Calculated properties

PET-OMAD-S (machine-learned potential) predicts that the (110) surface of NbSb2 (space group C2/m) (13.4 Å film) has a surface energy per unit area of 1.13 J/m2.
DFT-LDA predicts that a (010)-oriented surface of ordered W0.2Mo0.8 (space group No. 69) (4.4 Å film) has a surface energy per unit area of 3.17 J/m2.
r2SCAN meta-GGA gives a (10-10)-oriented surface of NiAs-type chromium antimonide (space group No. 194) (7.0 Å film) (remark: doubtful: it includes the strain energy of another functional's geometry) a surface energy per unit area of 0.95 J/m2.
PET-OMAD-S (machine-learned potential) predicts that a (100)-oriented surface of Ca2Au2Pb (space group No. 127) (7.8 Å film) has a surface energy per unit area of 0.77 J/m2.
rigid-ion Morse (force field) predicts that a (0001)-oriented surface of 1T-Li2MnO2 (10.5 Å film) has a surface energy per unit area of 0.69 J/m2.
GGA-PBE gives a (001)-oriented surface of ordered Hf0.5Ti0.5Si2 (space group No. 13) (12.1 Å film) (remark: doubtful: it includes the strain energy of another functional's geometry) a surface energy per unit area of 1.79 J/m2.
PET-OMat-S (machine-learned potential) predicts that a (010)-oriented surface of CoNiGeSi (space group No. 31) (10.7 Å film) has a surface energy per unit area of 1.85 J/m2.
GGA-PBE gives a (11-20)-oriented surface of MgLa2TiO6 (space group No. 148) (8.4 Å film) (remark: doubtful: it includes the strain energy of another functional's geometry) a surface energy per unit area of 0.98 J/m2.
WC gives the (0001) surface of Cu3Sn (space group P63/mmc) (8.6 Å film) (remark: doubtful: it includes the strain energy of another functional's geometry) a surface energy per unit area of 1.38 J/m2.
GGA-PBEsol predicts that a (100)-oriented surface of ordered GaP0.4As0.6 (space group No. 44) (5.9 Å film) has a surface energy per unit area of 0.81 J/m2.
GGA-PBE gives a (001)-oriented surface of C54 titanium disilicide (space group No. 70) (10.7 Å film) a surface energy per unit area of 1.88 J/m2.
SevenNet-l3i5+D3(BJ) (machine-learned potential) predicts that a (10-10)-oriented surface of hexagonal cesium cadmium bromide (6.6 Å film) has a surface energy per unit area of 0.14 J/m2.
GGA-PBE predicts that the (11-20) surface of CuInSSe (space group P3m1) (4.0 Å film) (remark: doubtful: it includes the strain energy of another functional's geometry) has a surface energy per unit area of 0.20 J/m2.
DFT-LDA predicts that the (100) surface of Ni2B (space group I4/mcm) (5.0 Å film) (remark: doubtful: it includes the strain energy of another functional's geometry) has a surface energy per unit area of 3.15 J/m2.
GGA-PBEsol gives a (001)-oriented surface of NiIrGe (space group No. 129) (12.2 Å film) a surface energy per unit area of 1.83 J/m2.
SevenNet-0 (machine-learned potential) gives the (100) surface of HFeSe2 (space group Pnma) (11.9 Å film) a surface energy per unit area of 0.19 J/m2.